Computed values

Compound; Symmetry; Case; Theory; Formation energy [eV]
Mg2Mn2Ta2O9; P-3c1; neutral O vacancy, O-rich; r2SCAN meta-GGA; 6.4
CaMg2N2; P-3m1, no. 164; neutral N vacancy defect, at the N-rich extreme; r2SCAN meta-GGA; 4.8
Bi2Ga4O9; Pbam; neutral Bi vacancy, Bi-rich; r2SCAN meta-GGA; 6.6
CoAs2O6; P-31m, no. 162; neutral O vacancy defect, at the O-rich extreme; r2SCANh; 4.0